Computed values

According to r2SCAN+SOC, the (11-20) surface of HgInPSe in R3m (12.6 Å film) has an electron affinity χ of 4.5 eV.

According to r²SCAN, a (11-20)-oriented LiBa2CuP2 surface in P-6m2 (d_slab = 8.6 Å) has an electron affinity χ of 1.8 eV.

According to MS-PBEl, a (10-10)-oriented CsMgBr3 surface in P63/mmc (d_slab = 6.5 Å) has an electron affinity χ of 1.0 eV.

According to HSEsol, a (100)-oriented InGaSSe surface in Pmn21 (d_slab = 11.7 Å) has an electron affinity χ of 4.3 eV.

At the r2SCAN+rVV10 level, the (100) surface of La2TaN3O in Immm (9.9 Å film) shows an electron affinity χ of 1.9 eV.

According to r²SCAN, a (11-20)-oriented Cs4ZnAs2 surface in R-3m (d_slab = 6.2 Å) has an electron affinity χ of 0.9 eV.

According to vdW-DF2, a two-dimensional (2D) nanosheet of Pt3Se4Te2 (remark: doubtful) has an electron affinity χ of 4.3 eV.

According to HSE06, a (100)-oriented PtGeS surface in Pca21 (d_slab = 11.7 Å) has an electron affinity χ of 4.7 eV.